Simulation summary

When an extra Mo atom in amorphous HfAl2O5 (charge +2, Fermi level at mid-gap, mean over cells' lowest sites) is calculated with DD-PBE0 on r2SCAN geometries (remark: not checked against measurements; a learned potential made the glass; the glass settled further in some cells), the solution energy relative to a free Mo atom is -3.67 eV. We ran LDA on r2SCAN+rVV10 geometries on a free-standing (211) film of 5 cation layers cut from antipolar orthorhombic (Pbca) ZrO2 (indexed on a 10.1 × 5.3 × 5.1 Å cell, at -1.5% biaxial strain, bare) (remark: not checked against measurements) and found that its surface energy γ (mean of both faces, relative to the equally strained crystal) is 1.37 J/m², its energy relative to the unstrained bulk monoclinic (P21/c) phase is 399.2 meV per cation, its ΔE_bulk of the parent crystal at the same strain vs. the strain-free m-phase (P21/c) is 21.7 meV per cation and its abs. face-to-face vacuum-level offset is 0.00 eV. When the band of the symmetric C-H stretch of CH3 bonded to C (3 modes per cell) at the reacting site after the step N-H* + Hf(NEtMe)4 → N-Hf(NEtMe)3* + HNEtMe on NH₂/H-terminated AlN(101̄0) (one NH₂ on each surface Al, one H on each surface N) (0.9 nm² surface cell) is calculated with r2SCAN+rVV10 (remark: the product may have lower forms), the mean bond distance of the stretching bonds is 1.094 Å. When rocksalt-phase Al₀.₆₇Sc₀.₃₃N, O on 12.5% of anion sites, compensating cation vacancies on 4.17% of cation sites (no applied stress, one SQS realization with cell contents Al₃₀Sc₁₆N₄₂O₆) is calculated with r2SCAN+rVV10, the V per cation is 18.66 Å^3. When an isolated pair of neutral V and Tc atoms (lowest electronic state found, head-on collision, by centre-of-mass energy) is calculated with scalar-relativistic CCSD(T) (remark: not checked against measurements), the minimum internuclear distance at a collision energy of 100 eV is 0.989 Å, the minimum internuclear distance at a collision energy of 300 eV is 0.795 Å, the minimum internuclear distance at a collision energy of 1000 eV is 0.588 Å and the minimum internuclear distance at a collision energy of 3000 eV is 0.4063 Å. We ran optB88-vdW//rev-vdW-DF2 on the surface step cyclo[CH(SiH)CHCHCHCH]* → (Cp)* + SiH* on the Ru/Si-terminated CsCl-type RuSi(110) surface (remark: the same calculation in rev-vdW-DF2 missed its lab check; the saddle has no imaginary mode on a rigid slab) and found that its E_TS − E_IS, with the adsorbed reactant as initial state is 0.72 eV. When an F atom (in F3Ge; bonded to Ge; one of 3 alike) of reacted GeF4 (split into F3GeHO (with OH from the slab, with no bond to the surface) and F (on Si)) on SiO₂(101) (α-cristobalite, single SiOH: 4.9 nm⁻²) (surface concentration Γ = 0.61 nm⁻²) is calculated with r2SCAN ΔSCF on r2SCAN+rVV10 geometries (remark: not checked against measurements; other products may be lower), the F 1s core-electron binding energy shift (ΔCEBE) relative to F bound to Ge in an isolated GeF₄ molecule is -1.62 eV, the F 1s CLS in the initial-state approximation, relative to F bonded to Ge in isolated GeF₄ molecules is -0.84 eV and the electronic relaxation part of the fluorine 1s XPS shift, referenced to F attached to Ge in GeF₄ vapour is -0.78 eV. When La on the Ga site (La_{Ga}) in gallium phosphide (GaP) (neutral charge state, defect density 1×10²⁰ cm⁻³) is calculated with r2SCAN + T-matrix and Boltzmann transport (remark: this method missed its lab check; rough, as an atom is too loosely held to be harmonic), the average rate of phonon scattering by defects at 0.5 THz from bond-stiffness changes alone is 0.26 ns⁻¹, the average rate of phonon scattering by defects at 1 THz from bond-stiffness changes alone is 14 ns⁻¹, the average rate of phonon scattering by defects at 1.5 THz from bond-stiffness changes alone is 160 ns⁻¹, the average rate of phonon scattering by defects at 2 THz from bond-stiffness changes alone is 39 ns⁻¹ and the average rate of phonon scattering by defects at 3 THz from bond-stiffness changes alone is 79 ns⁻¹.